Q: What does r2SCAN+rVV10 give for the reaction O-H* + MoCl5 → O-MoCl4* + HCl at a full inhibitor layer of methanesulfonic acid (bound by MeSO3H + OH* → CH3SO3* + H2O; 3.4 per nm²) on non-crystalline SiO2 with 4.1 surface OH groups per square nanometer (1.45 nm² periodic slab model) (remark: one patch of a glass that a learned potential made; the slab has a lower form)?
A: The reacting H-Cl distance at the transition state is 1.41 Å, the reacting Mo-O distance at the transition state is 2.11 Å, the reacting O-H distance at the transition state is 1.41 Å and the reacting Mo-Cl distance at the transition state is 2.62 Å.

Q: What does r2SCAN+rVV10 give for the reaction O-H* + MoO2Cl2 → O-MoO2Cl* + HCl at a full inhibitor layer of hexanethiol (bound by HexSH + OH* → C6H13S* + H2O; 4.5 per nm²) on amorphous Al2O3 with 7.2 OH per nm² (1.11 nm² cell) (remark: one patch of a glass that a learned potential made; the slab has a lower form)?
A: The reacting H-Cl distance at the transition state is 1.40 Å, the reacting Mo-O distance at the transition state is 2.19 Å, the reacting O-H distance at the transition state is 1.53 Å and the reacting Mo-Cl distance at the transition state is 2.68 Å.